With HSE06, we obtain for Li4HfTi3Rh4Pb4 in P-43m a calculated bandgap energy of 1.5 eV.

With mBEEF, we obtain for the tetragonal Ni2CuAl (100) surface in I4/mmm (5.6 Å thick) a calculated bandgap energy of 0.0 eV.

With r²SCAN, we obtain for orthorhombic Sc2BiSbO8 in Cmmm (remark: doubtful) a calculated bandgap energy of 1.1 eV.

With r2SCAN+D3(BJ), we obtain for an isolated sheet of rhombohedral Zr3TiS8 in R-3m (layer number N = 1) a calculated bandgap energy of 1.0 eV.

With r2SCAN+D3(BJ), we obtain for the monoclinic BaGaTaO5 (110) surface in C2/c (10.7 Å thick) a calculated bandgap energy of 4.2 eV.

With HSE12s, we obtain for orthorhombic Sc2TiO5 in Cmcm a calculated bandgap energy of 5.4 eV.

Calculations on CaZrSiGeO7 in P1 with TASK yield a calculated bandgap energy of 6.2 eV.

With HSE06, we obtain for the monoclinic Ti2TaMo6 (001) surface in C2/m (8.2 Å thick) a calculated bandgap energy of 0.0 eV.

Calculations on the (100) surface of CaAgCuSi2 in I-4m2 (4.1 Å film) with SCAN+rVV10 yield a calculated bandgap energy of 0.0 eV.

With HSE06, we obtain for triclinic In3Ga3N3PAs2 in P1 a calculated bandgap energy of 0.0 eV.

With HSE06, we obtain for the trigonal Mo2CoNi2Si4 (10-10) surface in P-3m1 (9.8 Å thick) a calculated bandgap energy of 0.0 eV.

Calculations on the (10-10) surface of NaSrBi in P-62m (14.4 Å film) with GW (G₀W₀@PBE) yield a calculated bandgap energy of 0.7 eV.

Calculations on the tetragonal Pd3CuGa2 (101) surface in P4/mmm (11.7 Å thick) with HSE06 yield a calculated bandgap energy of 0.0 eV.

With HSE06, we obtain for the (110) surface of CaYPt2 in P4/mmm (4.9 Å film) a calculated bandgap energy of 0.0 eV.

Calculations on triclinic W2SnTe4Se2 in P1 with HSE06 yield a calculated bandgap energy of 0.0 eV.

Calculations on the orthorhombic Ta2CN (110) surface in Cmc2_1 (12.4 Å thick) with vdW-DF3-opt2 yield a calculated bandgap energy of 0.0 eV.

With HSEsol, we obtain for the tetragonal Y3Au2Zn (110) surface in P4/mmm (5.0 Å thick) a calculated bandgap energy of 0.0 eV.

Calculations on monoclinic In6PSb5 in C2 with LDA yield a calculated bandgap energy of 0.0 eV.

With PBEsol, we obtain for hexagonal RbNiBr3 in P6_3/mmc (remark: not the ground state) a calculated bandgap energy of 0.5 eV.

With r2SCAN+SOC, we obtain for the hexagonal HfPdIn (10-10) surface in P-62m (19.7 Å thick) a calculated bandgap energy of 0.0 eV.

With HSE06, we obtain for the tetragonal MgTi2Nb (110) surface in P4/mmm (9.3 Å thick) a calculated bandgap energy of 0.0 eV.

Calculations on the hexagonal CoMoP2 (11-20) surface in P6_3/mmc (8.2 Å thick) with HSE12 yield a calculated bandgap energy of 0.0 eV.

With HSE06, we obtain for the (001) surface of TaIrSi in Pnma (10.9 Å film) a calculated bandgap energy of 0.0 eV.

With r²SCAN, we obtain for monoclinic Pd3Ag2Sn in P2/m a calculated bandgap energy of 0.0 eV.